Computed values

compound & space group & functional & remark & largest local moment [μ_B] & J$_{s}$ [T] & E(lowest non-FM order) − E(FM) [meV per magnetic atom] \\
\hline
CoGa7Mo8O32 & Fmm2 & r²SCAN+U & the magnetic order is undecided & 0.55 & 0.05 & -7 \\